Computed values

| Formula | Space group | System | Theory | Work function [eV] |
|---|---|---|---|---|
| CdPt2Sr2 | Immm | (011) surface, outermost layer Cd, subsurface Pt | r2SCAN | 3.45 |